First-principles data

r²SCAN gives titanium germanide (Ti5Ge) in Cmmm an E_form of -0.28 eV per atom.
SevenNet-0 (machine-learned potential) predicts that wolframite NiWO4 (-1% biaxial strain parallel to (010)) has a strain energy of 1.439 meV per atom and an average in-plane stress (σ_xx + σ_yy)/2 (tensile > 0) of -2.092 GPa.
HSE06 predicts that Rh2Mg3 in P-3m1 has a density of states within about 0.2 eV of the Fermi energy of 0.245 states/eV per atom.
LDA gives SnAs4Se7 in P-3m1 a volume per atom of 22.0 Å³ per atom.